{"compound": "zirconium titanate", "space_group": "I-4m2, no. 119", "system": "(100) facet, 5.8 Å thick", "method": "LDA+U", "E_vac − E_VBM [eV]": 6.75}
{"compound": "barium silver titanium sulfide BaAg2TiS4", "space_group": "I222, no. 23", "system": "(010) facet, 10.5 Å thick", "method": "hybrid DFT (HSE06)", "E_vac − E_VBM [eV]": 6.00}